Calculated properties

## GdScN₂ [R3̄m, #166]
DFT (r2SCAN) results
remark: the magnetic order is undecided
total magnetic moment per atom: 1.75 μB per atom

## Fe₃GaAl [R3̄m, #166]
r²SCAN+DMFT at 600 K with a fixed double counting, paramagnetic, with an assumed rate for phonons results
dc resistivity ρ at T = 600 K (DMFT): 140 μΩ-cm

## Zr₃SnO₈ [P1, #1]
G0W0 with spin-orbit coupling results
computed bandgap: 5.57 eV

## LiBe₂BO₄ [Pc, #7]
DFT (r2SCAN) results
total magnetic moment per atom: 0.00 μB per atom